Computed values

compound & case & method & remark & SAM thickness (uncoated surface's top atom to molecules' top atom, H atoms excluded) [Å] \\
\hline
clean TiN(100) surface & ordered monolayer of the sulfonic acid C6H6O3S (R-SO3H → RSO3* + ½ H2, R = phenyl), 3.74 molecules/nm², 1 per cell & rev-vdW-DF2 & this kind of calculation missed its lab check & 6.3 \\
bare (100)-oriented copper surface & ordered monolayer of the alcohol C12H26O (R-OH → RO* + ½ H2, R = dodecyl), 4.51 molecules/nm², 2 per cell & rev-vdW-DF2 & this kind of calculation missed its lab check & 13.7 \\
pristine (10-10) surface of wurtzite ZnO & ordered monolayer of the phosphonic acid C6H6F9O3P (R-PO(OH)2 → RPO3H* + H*, R = 1H,1H,2H,2H-perfluorohexyl, H* on a surface anion), 2.39 molecules/nm², 2 per cell & rev-vdW-DF2 & this kind of calculation missed its lab check & 7.9 \\
bare rutile SnO2(110) & ordered monolayer of the thiol C6HF5S (R-SH → RS* + H*, R = pentafluorophenyl, H* on a surface anion), 3.11 molecules per nm², 2 per cell & rev-vdW-DF2 & this kind of calculation missed its lab check; sensitive to the slab's thickness & 5.3 \\
bare Au(111) & ordered monolayer of the alkyne C14H26 (R-C≡CH → RCC* + ½ H2, R = dodecyl), 5.49 molecules per nm², 2 per cell & rev-vdW-DF2 & this kind of calculation missed its lab check; without the herringbone reconstruction & 17.0 \\
bare (111)-oriented aluminum surface & ordered monolayer of the carboxylic acid C7H6O2 (R-COOH → RCOO* + ½ H2, R = phenyl), 4.15 molecules/nm², 2 per cell & rev-vdW-DF2 & this kind of calculation missed its lab check & 6.9 \\